Calculated properties

BEEF-vdW on rev-vdW-DF2 geometries predicts that an ordered monolayer of the phosphonic acid C11H23O3P (R-PO(OH)2 → RPO3H* + ½ H2, R = undec-10-enyl) on pristine TiN(100) (4.48 molecules/nm², 2 per cell) (remark: this kind of calculation missed its lab check; such changes were mostly too negative) has a work-function modification Δϕ due to the coating of 0.83 eV.

rev-vdW-DF2 gives an ordered monolayer of the alkyne C14H26 (R-C≡CH → RCC* + ½ H2, R = dodecyl) on bare Au(111) surface (5.49 molecules/nm², 2 per cell) (remark: this kind of calculation missed its lab check; such changes were mostly too negative; without the herringbone reconstruction) a work-function modification Δϕ due to the coating of -2.26 eV.

r2SCAN+rVV10 on rev-vdW-DF2 geometries gives an ordered monolayer of the alkyne C12H5F17 (R-C≡CH → RCC* + ½ H2, R = 1H,1H,2H,2H-perfluorodecyl) on pristine RuAl(110) (2.66 molecules/nm², 1 per cell) (remark: this kind of calculation missed its lab check; r2SCAN+rVV10's magnetism here may be an artefact; such changes were mostly too negative) a work-function modification Δϕ due to the coating of 0.60 eV.

r2SCAN+rVV10 on rev-vdW-DF2 geometries gives an ordered monolayer of the phosphonic acid C6H7O3P (R-PO(OH)2 → RPO3* + H2, R = phenyl) on bare Rh(111) surface (4.02 molecules/nm², 2 per cell) (remark: this kind of calculation missed its lab check; such changes were mostly too negative) a work-function modification Δϕ due to the coating of -1.05 eV.

BEEF-vdW on rev-vdW-DF2 geometries gives an ordered monolayer of the phosphonic acid C12H24F3O3P (R-PO(OH)2 → RPO3H* + H*, R = 12,12,12-trifluorododecyl, H* on a surface anion) on clean wz-ZnO(10-10) surface (2.39 molecules/nm², 2 per cell) (remark: this kind of calculation missed its lab check; such changes were mostly too negative; protons moved, so the layer isn't quite the equation's product) a surface-dipole contribution to the work function change on coating (vacuum-level step, no band bending) of 1.01 eV.

BEEF-vdW on rev-vdW-DF2 geometries predicts that an ordered monolayer of the phosphonic acid C18H39O3P (R-PO(OH)2 → RPO3* + H2, R = octadecyl) on pristine NiAl(110) (4.33 molecules/nm², 1 per cell) (remark: this kind of calculation missed its lab check; such changes were mostly too negative) has a work-function modification Δϕ due to the coating of -1.92 eV.

rev-vdW-DF2 predicts that an ordered monolayer of the alcohol C18H38O (R-OH → RO* + H*, R = octadecyl, H* on a surface anion) on pristine MgO(100) (3.25 molecules/nm², 2 per cell) (remark: this kind of calculation missed its lab check; such changes were mostly too negative; protons moved, so the layer isn't quite the equation's product) has a surface-dipole contribution to the work function change on coating (vacuum-level step, no band bending) of 0.01 eV.

optB88-vdW on rev-vdW-DF2 geometries gives an ordered monolayer of the sulfonic acid C4H10O3S (R-SO3H → RSO3* + H*, R = butyl, H* on a surface anion) on bare β-Ga2O3(010) (4.37 molecules per nm², 3 per cell) (remark: this kind of calculation missed its lab check; such changes were mostly too negative) a surface-dipole contribution to the work function change on coating (vacuum-level step, no band bending) of -1.15 eV.

BEEF-vdW on rev-vdW-DF2 geometries gives an ordered monolayer of the amine C18H39N (R-NH2 → RNH2*, R = octadecyl) on bare Re(0001) surface (5.08 molecules/nm², 1 per cell) (remark: this kind of calculation missed its lab check; such changes were mostly too negative) a work-function modification Δϕ due to the coating of -3.07 eV.

optB88-vdW on rev-vdW-DF2 geometries gives an ordered monolayer of the alcohol C4H10O (R-OH → RO* + H*, R = butyl, H* on a surface anion) on pristine AlN(10-10) (3.24 molecules/nm², 1 per cell) (remark: this kind of calculation missed its lab check; such changes were mostly too negative) a surface-dipole contribution to the work function change on coating (vacuum-level step, no band bending) of -0.34 eV.

r2SCAN+rVV10 on rev-vdW-DF2 geometries predicts that an ordered monolayer of C6H6O (R-OH → RO* + ½ H2, R = phenyl) on bare Ta(110) (4.35 molecules per nm², 2 per cell) (remark: this kind of calculation missed its lab check; such changes were mostly too negative; a ring has leant over, and binds through its carbons) has a work-function modification Δϕ due to the coating of -2.07 eV.

optB88-vdW on rev-vdW-DF2 geometries gives an ordered monolayer of the phosphonic acid C12H11O3P (R-PO(OH)2 → RPO3H* + ½ H2, R = biphenyl-4-yl) on bare Ir(111) surface (5.24 molecules/nm², 2 per cell) (remark: this kind of calculation missed its lab check; such changes were mostly too negative; noisy by about 0.05 eV) a work-function modification Δϕ due to the coating of -3.23 eV.

r2SCAN+rVV10 on rev-vdW-DF2 geometries predicts that an ordered monolayer of the carboxylic acid C7H6O2 (R-COOH → RCOO* + ½ H2, R = phenyl) on uncoated θ-TaN(0001) whose outermost layer is Ta (3.36 molecules/nm², 1 per cell) (remark: this kind of calculation missed its lab check; such changes were mostly too negative; a carboxylate has bent over, and binds through its carbon too) has a work-function modification Δϕ due to the coating of -2.15 eV.

optB88-vdW on rev-vdW-DF2 geometries gives an ordered monolayer of the alcohol C10H5F17O (R-OH → RO* + H*, R = 1H,1H,2H,2H-perfluorodecyl, H* on a surface anion) on bare tetragonal SrTiO3(001), SrO-ended (1.65 molecules per nm², 1 per cell) (remark: this kind of calculation missed its lab check; such changes were mostly too negative) a surface-dipole contribution to the work function change on coating (vacuum-level step, no band bending) of 0.39 eV.

rev-vdW-DF2 gives an ordered monolayer of the phosphonic acid C18H39O3P (R-PO(OH)2 → RPO3H* + ½ H2, R = octadecyl) on bare Pt(111) surface (4.28 molecules/nm², 2 per cell) (remark: this kind of calculation missed its lab check; such changes were mostly too negative) a work-function modification Δϕ due to the coating of -1.91 eV.

rev-vdW-DF2 predicts that an ordered monolayer of the phosphonic acid C8H19O3P (R-PO(OH)2 → RPO3H* + H*, R = octyl, H* on a surface anion) on pristine RuO2(110) (2.55 molecules/nm², 1 per cell) (remark: this kind of calculation missed its lab check; r2SCAN+rVV10's magnetism here may be an artefact; such changes were mostly too negative; without spin, though the layer may be magnetic) has a work-function modification Δϕ due to the coating of -0.73 eV.

BEEF-vdW on rev-vdW-DF2 geometries gives an ordered monolayer of the thiol C11H22S (R-SH → RS* + ½ H2, R = undec-10-enyl) on bare Al(111) (3.63 molecules per nm², 1 per cell) (remark: this kind of calculation missed its lab check; such changes were mostly too negative; a thicker slab binds a little more weakly) a work-function modification Δϕ due to the coating of -0.51 eV.

BEEF-vdW on rev-vdW-DF2 geometries predicts that an ordered monolayer of the phosphonic acid C11H25O3P (R-PO(OH)2 → RPO3H* + ½ H2, R = undecyl) on bare Ni(111) surface (3.85 molecules/nm², 1 per cell) (remark: this kind of calculation missed its lab check; such changes were mostly too negative) has a work-function modification Δϕ due to the coating of -0.90 eV.

BEEF-vdW on rev-vdW-DF2 geometries predicts that an ordered monolayer of the sulfonic acid C18H38O3S (R-SO3H → RSO3* + H*, R = octadecyl, H* on a surface anion) on bare GeO2(110) in the rutile structure (4.2 molecules/nm², 3 per cell) (remark: this kind of calculation missed its lab check; sensitive to the slab's thickness; such changes were mostly too negative; not every molecule is bonded to the surface; protons moved, so the layer isn't quite the equation's product) has a surface-dipole contribution to the work function change on coating (vacuum-level step, no band bending) of -2.15 eV.

r2SCAN+rVV10 on rev-vdW-DF2 geometries gives an ordered monolayer of the thiol C4H10S (R-SH → RS* + ½ H2, R = butyl) on bare Ru(10-10) surface (3.49 molecules/nm², 2 per cell) (remark: this kind of calculation missed its lab check; such changes were mostly too negative) a work-function modification Δϕ due to the coating of -1.33 eV.

rev-vdW-DF2 predicts that an ordered monolayer of the aminosilane C10H17NSi (O-H* + R-SiMe2(NMe2) → O-SiMe2R* + HNMe2, R = phenyl) on Si(111), with one OH on each top Si atom (3.13 molecules/nm², 2 per cell) (remark: this kind of calculation missed its lab check; such changes were mostly too negative; includes a rearrangement of the surface) has a surface-dipole contribution to the work function change on coating (vacuum-level step, no band bending) of -0.30 eV.

optB88-vdW on rev-vdW-DF2 geometries predicts that an ordered monolayer of the thiol C10H5F17S (R-SH → RS* + ½ H2, R = 1H,1H,2H,2H-perfluorodecyl) on bare CoSi2(111), ending in a Si-Co-Si trilayer (2.73 molecules/nm², 1 per cell) (remark: this kind of calculation missed its lab check; such changes were mostly too negative; noisy by about 0.05 eV) has a work-function modification Δϕ due to the coating of -0.16 eV.

optB88-vdW on rev-vdW-DF2 geometries gives an ordered monolayer of the sulfonic acid C10H5F17O3S (R-SO3H → RSO3* + H*, R = 1H,1H,2H,2H-perfluorodecyl, H* on a surface anion) on pristine GaN(10-10) (3.04 molecules/nm², 1 per cell) (remark: this kind of calculation missed its lab check; such changes were mostly too negative) a surface-dipole contribution to the work function change on coating (vacuum-level step, no band bending) of 0.37 eV.

rev-vdW-DF2 gives an ordered monolayer of the alkene C10H20 (C-H* + R-CH=CH2 → C-CH2CH2R*, R = octyl) on H-terminated (111) face of diamond, one H on every top C atom (3.65 molecules/nm², 1 per cell) (remark: this kind of calculation missed its lab check; such changes were mostly too negative) a surface-dipole contribution to the work function change on coating (vacuum-level step, no band bending) of -0.40 eV.

BEEF-vdW on rev-vdW-DF2 geometries gives an ordered monolayer of the carboxylic acid C8H8O2 (R-COOH → RCOO* + H*, R = benzyl, H* on a surface anion) on bare α-Al2O3(0001) (5.11 molecules per nm², 2 per cell) (remark: this kind of calculation missed its lab check; such changes were mostly too negative; includes a rearrangement of the surface) a surface-dipole contribution to the work function change on coating (vacuum-level step, no band bending) of -0.76 eV.

r2SCAN+rVV10 on rev-vdW-DF2 geometries predicts that an ordered monolayer of the phosphonic acid C6H7O3P (R-PO(OH)2 → RPO3H* + ½ H2, R = phenyl) on bare Pd(111) surface (5.09 molecules/nm², 2 per cell) (remark: this kind of calculation missed its lab check; r2SCAN+rVV10's magnetism here may be an artefact; such changes were mostly too negative; without spin, though the layer may be magnetic) has a work-function modification Δϕ due to the coating of -1.83 eV.

r2SCAN+rVV10 on rev-vdW-DF2 geometries gives an ordered monolayer of C6H6O (R-OH → RO* + H*, R = phenyl, H* on a surface anion) on (001) face of bare monoclinic ZrO2 (3.73 molecules/nm², 1 per cell) (remark: this kind of calculation missed its lab check; such changes were mostly too negative; the surface may rebuild to a lower form) a surface-dipole contribution to the work function change on coating (vacuum-level step, no band bending) of -0.68 eV.

optB88-vdW on rev-vdW-DF2 geometries gives an ordered monolayer of the carboxylic acid C7H6O2 (R-COOH → RCOO* + ½ H2, R = phenyl) on pristine ZrN(100) (3.18 molecules/nm², 1 per cell) (remark: this kind of calculation missed its lab check; such changes were mostly too negative; noisy by about 0.05 eV) a work-function modification Δϕ due to the coating of -0.08 eV.

rev-vdW-DF2 predicts that an ordered monolayer of the carboxylic acid C8H8O2 (R-COOH → RCOO* + ½ H2, R = benzyl) on bare Ag(111) surface (3.97 molecules/nm², 2 per cell) (remark: this kind of calculation missed its lab check; such changes were mostly too negative) has a work-function modification Δϕ due to the coating of -0.12 eV.